First-principles data

compound, symmetry, system, method, remark, surface energy [J/m²]
orthorhombic TiSi2, No. 70, "(101) face, axes: 4.8 × 8.3 × 8.5 Å", rev-vdW-DF2, not checked against measurements, 2.04